Q: What does r2SCAN+rVV10 with HSE06 band edges give for a PtSi(100) [Pnma]/TbAsO4(100) [I41/amd] stack (remark: this method failed a lab check: a barrier's change between two metals on one substrate; 4f levels left out)?
A: The barrier height ΦBn is 1.43 eV and the barrier height ΦBp is 4.57 eV.

Q: What does r2SCAN with HSE06 band edges give for ZrGa on β-Ga2O3(100) (remark: this method failed its lab check)?
A: The barrier height ΦBn is 0.11 eV and the barrier height ΦBp is 4.08 eV.

Q: What does r2SCAN with HSE06 band edges give for the CdSe(0001)–Re2P interface (remark: this method failed its lab check)?
A: The barrier height ΦBn is 0.01 eV and the barrier height ΦBp is 1.41 eV.

Q: What does r2SCAN with HSE06 band edges give for the InGaP2(110)–HfSi interface (remark: this method failed a lab check: a barrier's change between two contacts on one III–V crystal; this method failed a lab check: a barrier's change between two nitrides or other such compounds on Si or Ge)?
A: The barrier height ΦBn is 0.50 eV and the barrier height ΦBp is 1.23 eV.

Task: estimate the r2SCAN with HSE06 band edges result for HfNi2Si2 on diamond(110) (remark: this method failed its lab check).
Answer: barrier height ΦBn 4.34 eV and barrier height ΦBp 0.96 eV

Task: estimate the r2SCAN+rVV10 with HSE06 band edges result for a TaN(100) [Fm-3m]/Ga2Se3(010) [Cc] stack (remark: this method failed a lab check: a barrier's change between two metals on one substrate).
Answer: barrier height ΦBn 0.81 eV and barrier height ΦBp 1.25 eV

Q: What does r2SCAN+rVV10 with HSE06 band edges give for a film of Zr(0001) on CaF2(111)?
A: The barrier height ΦBn is 2.63 eV.

Task: estimate the r2SCAN+rVV10 with HSE06 band edges result for a film of Ag(001) on SnO2(100).
Answer: barrier height ΦBn -0.71 eV
When Ag on SnO2 is measured, the Schottky barrier for electrons is 0.65 eV (298 K, photoresponse).

Q: What does r2SCAN with hybrid band edges give for a-Zr0.9Al0.1O1.67N0.19 on top of GaN (remark: a learned potential made the glass; this method failed a lab check: barrier for electrons)?
A: The CBO (insulator relative to the semiconductor) is 1.103 eV.

Task: estimate the r2SCAN with HSE06 band edges result for the InAlP2(110)–HfSn interface (remark: this method failed its lab check).
Answer: barrier height ΦBn 0.93 eV and barrier height ΦBp 1.30 eV

Task: estimate the r2SCAN+rVV10 with HSE06 band edges result for a PdSi(011) [Pnma]/BeSiN2(100) [Pna21] stack (remark: this method failed a lab check: a barrier's change between two metals on one substrate).
Answer: barrier height ΦBn 3.49 eV and barrier height ΦBp 3.01 eV

Task: estimate the r2SCAN with HSE06 band edges result for the Si(111)–NiSi interface, with interfacial Se (remark: this method failed its lab check).
Answer: barrier height ΦBn 0.51 eV and barrier height ΦBp 0.61 eV